wurtzite AlN (space group P63mc), Y on Al's site next to Zn on Al's site, charge +1, spin 1, about C1 symmetry, nucleus: Zn with 4 N at 1.93 to 2.19 Å, part of the defect, 1.96 Å from the atom with the most spin by HSE06 → ⁶⁷Zn electric quadrupole coupling e²qQ/h 41.4 MHz, η_EFG 0.72, net spin within the atom's Voronoi cell 0.069 electrons, local s-channel spin population (PAW-sphere projection) -0.022 electrons, spin-up minus spin-down p occupation in the atom's PAW sphere 0.024 electrons, integrated d spin density inside the atomic PAW sphere 0.075 electrons
non-crystalline In-Ga oxide of metal composition In:Ga = 2:1, Ga atom (bonded to 5 O; 3.57 Å from the defect) at an O vacancy (charge +2; the missing O was bonded to 3 In; nearest metals In at 2.3 Å, In at 2.6 Å, Ga at 2.9 Å, In at 3.3 Å and Ga at 3.4 Å) by LAK on r2SCAN geometries (remark: such values missed their lab check; a learned potential made the glass) → gallium-71 quadrupolar coupling C_Q 14.9 MHz
non-crystalline In-Ga oxide of metal composition In:Ga = 3:1, O atom (bonded to 3 In and 1 Ga at 1.89 to 2.25 Å), non-defective cell, melt-quench realization 5 by r2SCAN (remark: such values missed their lab check; a learned potential made the glass) → nuclear quadrupole coupling constant C_Q of ¹⁷O 1.15 MHz, quadrupolar asymmetry 0.11
fluorinated monoclinic HfO2(-111) surface (18.3 F/nm²), surface Hf atom (bonded to 6 F, and to N of the adsorbate; 0.2 Å below the adsorbate-free surface's top heavy atom) beside intact adsorbed HfCp(NMe2)3, adsorbed at an areal density of 0.76/nm² by HSE06 ΔSCF on r2SCAN+rVV10 geometries (remark: its lab check passed, but had no case like this; the surface is metastable, as it has a lower form; its calibration, in a metal, may not carry over; a bond of the surface opens; less sure, as electrons probably drifted into a level that the hole pulls down; less sure for a transition metal in a compound) → Hf 4f7/2 core-level binding energy (CLBE, from the surface's pre-adsorption vacuum level, aligned to one measured peak) 25.42 eV
amorphous In-Zn oxide (In:Zn = 1:1), Zn atom (bonded to 4 O; 3.26 Å from the defect) at an O vacancy holding two H (charge 0; as two H on metals; the missing O was bonded to 3 In; nearest metals In at 1.9 Å, In at 2.3 Å, In at 2.4 Å, Zn at 3.2 Å and Zn at 3.3 Å) by r2SCAN (remark: not checked against measurements; a learned potential made the glass; includes a lasting rearrangement of the glass; with the core hole its sign may differ) → Zn 1s BE shift (initial state only) vs. mean Zn BE of the defect-free film 0.14 eV, Zn 1s binding energy shift in the initial-state approximation, relative to the same atom without the defect 0.05 eV
amorphous Ga2O3, Ga atom (with a share of the trapped electrons; neighbours O at 1.88 and 1.99 Å; H at 1.58 Å; nearest metal Ga at 2.40 Å; 1.0 Å from the defect) at an O vacancy with one H 2.3 Å away (charge -1; as H on metal; the missing O was bonded to 3 Ga; the metals nearest to the vacant site are Ga at 1.0 Å, Ga at 1.7 Å, Ga at 3.0 Å, Ga at 3.5 Å and Ga at 3.6 Å) by HSE06 ΔSCF on r2SCAN geometries (remark: not checked against measurements; a learned potential made the glass; metals trap two of the electrons; includes a lasting rearrangement of the glass; without the cell's charged background, about 0.2 eV higher per unit of positive charge) → core-electron binding energy shift ΔCEBE of Ga 2p from the Ga mean in the defect-free film -0.38 eV
bulk ZrF4 (space group C2/c), etch reaction ZrF4(s) + 2 Htfac(g) → ZrF2(tfac)2(g) + 2 HF(g) (tfac = trifluoroacetylacetonate) by HSE06-D3(BJ)//r2SCAN+rVV10 (remark: only r2SCAN+rVV10 has a lab check's verdict) → overall reaction energy per removed atom 1.92 eV
bixbyite indium(III) oxide, indium-site gallium neighboring indium-site zinc, S = 1/2 center of charge 0 and roughly C1 symmetry, on one In site coordinated by 6 O at 2.18 Å on average and another by 6 O at 2.19 Å on average by PBEsol on HSE06 geometries (remark: a lower, rearranged state exists) → spin population summed over all Ga atoms -0.01 electrons, spin population summed over all In atoms -0.01 electrons, spin population summed over all O atoms 1.00 electrons, spin population summed over all Zn atoms 0.02 electrons
vitreous CaMgSi2O6, reaction Si-O + NH3 → Si-NH2 + H-O of one molecule with one Si-O bond, lowest located in a site search for this bond type by r2SCAN+rVV10 (remark: this method missed its lab check on reaction energies; a learned potential made the glass; the search is unsure in glasses with a metal) → energy of the product minus that of the free molecule plus the empty glass -0.12 eV
regular C-C bond with added H and OH near the interface of SiO2 on the polar faces of 4H-SiC (model 4), 1.1 Å from the SiO2/4H-SiC(0001) Si-face interface (interface 1), on the 4H-SiC side by r2SCAN (remark: one site in one model; this method missed its lab check) → C–H bond length in charge state 0 1.098 Å, harmonic C-H stretch wavenumber, charge state 0 2883 cm-1, C-H stretching-mode wavenumber including anharmonicity, charge state 0 2704 cm-1, harmonic C-D bond-stretching wavenumber, charge state q = 0 2117 cm-1, C-D stretch frequency including anharmonicity, defect charge 0 2020 cm-1
SiHI2* → SiHI* + I* on Si/Ti-terminated Ti5Si3(0001) by RPBE//rev-vdW-DF2 (remark: the program warned about an electronic state; further bonds break past the saddle) → activation energy from the adsorbed reactant 0.76 eV
non-crystalline In-Zn oxide of metal composition In:Zn = 1:3, Zn atom (bonded to 4 O; 2.97 Å from the defect) at an O vacancy holding one H (charge -1; as H on metal; the missing O was bonded to 3 In and 1 Zn; nearest metals In at 1.6 Å, In at 2.0 Å, Zn at 2.3 Å, In at 2.7 Å and In at 3.6 Å) by r2SCAN (remark: not checked against measurements; a learned potential made the glass; it may ionize in a larger cell; metals trap two of the electrons, and in HSE06 such forms are almost never as stable as charge +1; without the cell's charged background, about 0.2 eV higher per unit of positive charge; with the core hole its sign may differ) → Zn 1s BE shift (initial state only) vs. mean Zn BE of the defect-free film -0.10 eV, Zn 1s binding energy shift in the initial-state approximation, relative to the same atom without the defect -0.03 eV